First-principles data

## orthorhombic HfCu2Zn2 intermetallic (Pmmn)
r²SCAN results
reflectance at 450 nm: 43 %
reflectance at 550 nm: 52 %
reflectance at 633 nm: 59 %
reflectance at 650 nm: 60 %

## rocksalt GeS
r²SCAN results
reflectance at 450 nm: 70 %
reflectance at 550 nm: 62 %
reflectance at 633 nm: 60 %
reflectance at 650 nm: 60 %

## tetragonal Ca2AuAl7 intermetallic (P4mm)
r²SCAN results
reflectance at 450 nm: 62 %
reflectance at 550 nm: 62 %
reflectance at 633 nm: 60 %
reflectance at 650 nm: 60 %

## orthorhombic LaAuCd2 intermetallic (Cmcm)
r²SCAN results
reflectance at 450 nm: 60 %
reflectance at 550 nm: 59 %
reflectance at 633 nm: 61 %
reflectance at 650 nm: 61 %

## monoclinic YZrNi2 intermetallic (P21/m)
r²SCAN results
reflectance at 450 nm: 53 %
reflectance at 550 nm: 54 %
reflectance at 633 nm: 55 %
reflectance at 650 nm: 55 %

## tetragonal Sr2AuZn4Sn3 intermetallic (P-4m2)
r²SCAN results
reflectance at 450 nm: 56 %
reflectance at 550 nm: 55 %
reflectance at 633 nm: 52 %
reflectance at 650 nm: 50 %

## orthorhombic ZrPt5Au2 intermetallic (Fmmm)
r²SCAN results
reflectance at 450 nm: 64 %
reflectance at 550 nm: 68 %
reflectance at 633 nm: 63 %
reflectance at 650 nm: 64 %

## orthorhombic La2Pd intermetallic (Pnma)
r²SCAN results
reflectance at 450 nm: 49 %
reflectance at 550 nm: 58 %
reflectance at 633 nm: 62 %
reflectance at 650 nm: 63 %

## hexagonal YPdPb intermetallic (P-62m)
r²SCAN results
reflectance at 450 nm: 49 %
reflectance at 550 nm: 46 %
reflectance at 633 nm: 58 %
reflectance at 650 nm: 60 %

## tetragonal WNi9Sn2 intermetallic (P4/mmm)
r²SCAN results
reflectance at 450 nm: 59 %
reflectance at 550 nm: 57 %
reflectance at 633 nm: 63 %
reflectance at 650 nm: 64 %

## tetragonal ordered BaMg2Ge0.5Si1.5 (P-4m2)
r²SCAN results
reflectance at 450 nm: 48 %
reflectance at 550 nm: 41 %
reflectance at 633 nm: 35 %
reflectance at 650 nm: 34 %

## Pd5AuAs (P4/mmm)
r²SCAN results
reflectance at 450 nm: 52 %
reflectance at 550 nm: 55 %
reflectance at 633 nm: 58 %
reflectance at 650 nm: 58 %